{"compound": "CoCu4Al7", "space_group": "No. 35", "method": "MACE-MPA-0 (machine-learned potential)", "remark": "without LO-TO splitting", "highest optical phonon frequency at Γ [cm-1]": 354}